NiAl (Pm-3m), Mo on Ni's site by DFT-r2SCAN (remark: not checked against measurements) -> formation energy relative to that of Mo's most stable site (extreme Ni-rich limit, where a native defect costs no energy) 0.80 eV, formation energy relative to that of Mo's most stable site (extreme Al-rich limit, where a native defect costs no energy) 0.00 eV, formation energy relative to that of Mo's most stable site (chemical potentials midway between their two extremes) 0.00 eV